Simulation summary

Task: estimate the r2SCAN result for Y4HfIr5 in P4/mmm.
Answer: width of hyperbolic range 0.00 eV and mean interband ε2 from 800 to 2500 nm 45

Q: What does r2SCAN give for CrNi6Sb in P4/mmm?
A: The sizes of spin moments (with spin-orbit coupling, Cr) is 2.50 μB and the net spin moment (with spin-orbit coupling) is 2.91 μB per formula unit.

Task: estimate the r2SCAN result for Li2LaAtO6 in R-3.
Answer: mean Bader charge (Li) 0.90 e, mean Bader charge (La) 2.27 e, mean Bader charge (At) 3.35 e and mean Bader charge (O) -1.24 e

Task: estimate the r2SCAN+U result for CaCuGe2O6 in C2/c.
Answer: other spins edge below the valence band top 0.27 eV and other spins edge above the conduction band bottom 1.50 eV

Task: estimate the r2SCAN result for SrIrPdAl2 in P4/nmm.
Answer: theoretical band gap with spin-orbit coupling 0.00 eV

Q: What does r2SCAN give for CdZnO2 in Cmc21?
A: The energy above hull is 70 meV/atom, the cohesive energy is 3.43 eV/atom and the density is 6.75 g/cm³.

Task: estimate the r2SCAN result for Dy3Co2Ge4 in C2/m.
Answer: states at the Fermi level 0.46 per eV per atom

Task: estimate the r2SCAN result for LaIrSbO6 in P312.
Answer: bulk modulus 147 GPa

Q: What does r2SCAN+rVV10 give for RbK2MgCl5 in Immm?
A: The mean Bader basin volume (Rb) is 29.2 Å³, the mean Bader basin volume (K) is 21.0 Å³, the mean Bader basin volume (Mg) is 5.4 Å³ and the mean Bader basin volume (Cl) is 33.7 Å³.

Task: estimate the r2SCAN result for LiIO2F2 in Cmcm.
Answer: mean Bader basin volume (Li) 3.4 Å³, mean Bader basin volume (I) 14.8 Å³, mean Bader basin volume (O) 15.7 Å³ and mean Bader basin volume (F) 15.0 Å³

Task: estimate the r2SCAN result for Y5Rh4Ga in P4/mmm.
Answer: nearest neighbours (Y–Rh) 2.95 Å and nearest neighbours (Y–Ga) 3.08 Å

Q: What does r2SCAN give for SrRh2Ge2 in I4/mmm?
A: The permittivity at 633 nm (ε1) is 1.4 and the permittivity at 633 nm (ε2) is 15.